crystal	symmetry	system	theory	remark	result	measured
Ga2SnTe4	No. 12	fixed Ga2GeTe4 cell	HSE12s	doubtful: this method may have relaxed the cell to another structure than the given one	density of states within about 0.2 eV of the Fermi level 0.171 states/eV per atom	-
Ba2SrCu3O6	No. 12	+0.8% isotropic strain within the (100) plane	PET-OMAD-S (machine-learned potential)	-	energy relative to the unstrained cell 1.248 meV/atom; mean in-plane stress, positive in tension 1.760 GPa	-
Ca2ThS4	Cmmm	-	LDA	-	volume 26 Å³/atom	-
SrAg2S2	I41/amd	-	GGA-PBEsol	-	volume 23 Å³/atom	-
ordered GaP0.25As0.5Sb0.25	No. 82	-	GGA-PBEsol	-	elastic constant C13 47.84 GPa; elastic constant C33 105.8 GPa; elastic constant C44 52.37 GPa; Poisson's ratio (Hill average) 0.244; Vickers hardness (empirical estimate) 6.260 GPa; longitudinal speed of sound in a polycrystal 4.865 km/s	-
MoFe4	I4/m	-	r²SCAN	doubtful; without LO-TO splitting	top optical phonon 308 cm-1	-
InGeSb	P213	on the lattice of AuGeSb	HSE	-	theoretical band gap 0.0 eV	-
ZnIn3PTe3Se	No. 1	-	PET-MAD-S 1.6 (machine-learned potential)	-	volume 31 Å³/atom	-
Li6Br2ICl3	P1	-	r2SCAN+D3(BJ)	doubtful: it includes the strain energy of another functional's geometry	energy of mixing from Li3BrI2 and Li3BrCl2 in the Imm2 structure 10.21 meV/atom	-
NbVAl6	No. 123	-	HSE	without LO-TO splitting	top optical phonon 381 cm-1	-
Mg2Cu3As	No. 166	-	MS-PBEl	-	density of states within about 0.2 eV of the Fermi level 0.262 states/eV per atom	-
Ti3Ga	No. 223	-	mBEEF	-	energy of formation -0.3 eV/atom	-
HgSb2	P-3m1	-	HSE	-	theoretical band gap 0.0 eV	-
B2AsSb	No. 160	-	PBEsol+D3	-	volume 15 Å³/atom	-
ordered In0.5Ga0.5S	No. 160	-2% isotropic strain within the (0001) plane	HSE06+D3(BJ)	-	theoretical band gap 2.4 eV	-
K3CuC4N4	No. 161	-	AM05	-	energy of formation -0.2 eV/atom	-
ordered Zn0.5Cd0.5Se	No. 65	-	r²SCAN	-	highest zone-centre vibration of the computed cell 218.6 cm⁻¹; energy of mixing from CdSe and ZnSe in the P42/mnm structure 10.12 meV/atom	-
ordered Mo0.375W0.625	No. 5	-	SevenNet-l3i5 (machine-learned potential)	-	bulk modulus 298 GPa	-
ordered YSc0.5Al0.5N2	No. 47	-	PET-MAD-S 1.6 (machine-learned potential)	-	bulk modulus 173 GPa	-
wurtzite gallium phosphide	-	+3% isotropic strain within the (11-20) plane	GGA-PBEsol	doubtful: two programs disagree under PBEsol	lattice thermal conductivity along the c axis at 300 K 66.26 W/(m K)	unstrained GaP (zincblende, F-43m): thermal conductivity 77 W/(m K) (298 K)
ordered Ge0.5Si0.5O2	No. 65	+1% isotropic strain within the (001) plane	rigid-ion Morse (force field)	-	volume 9 Å³/atom	-
LiTiCu4	No. 216	-	LDA	-	density of states within about 0.2 eV of the Fermi level 0.768 states/eV per atom	-
Sc2InS	No. 12	-	HSE	-	density of states within about 0.4 eV of the Fermi level 0.380 states/eV per atom	-
AlNb2B6	No. 191	fixed MgNb2B6 cell	HSE	-	density of states within about 0.2 eV of the Fermi level 0.215 states/eV per atom	-
LuIr	No. 194	+1.2% axial strain in the [0001] direction	N12	-	density of states within about 0.2 eV of the Fermi level 0.987 states/eV per atom; mean Fermi velocity 3.319 10⁵ m/s; energy relative to the unstrained cell 0.896 meV/atom; uniaxial stress, positive in tension 0.706 GPa	-
fluorite-type PtSn2	No. 225	-	WC	-	energy of formation -0.5 eV/atom	-
Cu3AsSe4	No. 121	+4.5% shear, axes [110] and [001]	HSE	doubtful	theoretical band gap 0.3 eV	unstrained Cu3AsSe4 (I-42m): band gap 0.88 eV (298 K)
Sr4Mg2SbAs3	Cm	-	r²SCAN	-	hole mass (harmonic mean over directions) 0.449 m_e; highest zone-centre vibration of the computed cell 272.0 cm⁻¹; energy of mixing from Sr2MgSb2 and Sr2MgAs2 in the Cmc21 structure 4.284 meV/atom	-
ordered MgSe0.25Te0.75	No. 121	-	HSE	-	energy of formation -1.1 eV/atom	-
zinc-blende MgSe	F-43m	-	DD-r2SCANH	-	theoretical band gap 4.5 eV	band gap 4.05 eV (zinc blende, 300 K)
magnesium orthosilicate	No. 164	-	MVS	-	theoretical band gap 6.0 eV	Mg2SiO4 (forsterite, Pnma): band gap 8.7 eV (300 K, normal-incidence specular reflectance)
CdGa3	No. 123	-	GGA-PBEsol	-	energy of formation 0.1 eV/atom	-